{"formula": "ordered Na0.75Li0.25O", "sg": "Cm", "xc": "DFT-r2SCAN", "remark": "doubtful: the cell and its end members may not have kept one structure", "mixing energy relative to LiO and NaO in the C2/m structure [meV per atom]": 44.58}